Calculations on the etch step (*Si)2(*SiH)SiF + HF(g) + NH3(g) → (*Si)(*SiH)SiF2 + *SiH + NH3(g) (HF breaking the Si-Si back bond, with NH3 as the proton's relay) on mono-H-terminated Si(100)-(2×1) (one H bonded to each dimer atom) (1.18 nm² cell) with RPBE//r2SCAN+rVV10 (remark: r2SCAN+rVV10 missed its lab check on barriers) yield an activation barrier (from the adsorbed state) of 0.93 eV, a transition-state energy (relative to the separated reactants) of 0.78 eV and a reverse barrier (from the adsorbed products) of 0.91 eV.
Calculations on the reaction O-SiCl3* + NH3 → O-SiCl2(NH2)* + HCl (co-reactant's ligand exchange; following O-H* + SiCl4 → O-SiCl3* + HCl; the grafted Si is bonded to one O of the surface) on α-cristobalite SiO₂(101) with single silanols (one OH per surface Si) at 4.9 per nm² (1.63 nm² cell) with ωB97M-V//r2SCAN+rVV10 (remark: r2SCAN+rVV10 missed its lab check on barriers) yield an activation barrier (from the adsorbed state) of 0.52 eV, a transition-state energy (relative to the separated reactants) of -0.15 eV, a reverse barrier (from the adsorbed state) of 0.52 eV and an overall barrier (largest rise from any state to a later one, desorption included) of 0.72 eV.